According to HSE, wurtzite indium(III) antimonide has a theoretical E_gap of 0.34 eV. When InSb (ZnS type, F-43m) is measured, the band gap is 0.17 eV (298 K).
At the HSE level, AlTa8 (#139) ((001)-plane biaxial strain: +0.5%) shows a theoretical E_gap of 0.00 eV.